Ti₂Co₃Ge (P6₃/mmc, No. 194), arsenic substituting for germanium (AsGe), 1/6 substitution; HISS; electronic density of states near the Fermi level (within about 0.4 eV): 0.519 states/eV per atom